compound & space group & method & remark & energy of mixing from PtNiAl3 and PtTiAl3 in the P3m1 structure [meV/atom] \\
\hline
Pt3TiNi2Al9 & R3 & LAK & doubtful: it includes the strain energy of another functional's geometry & 68.70 \\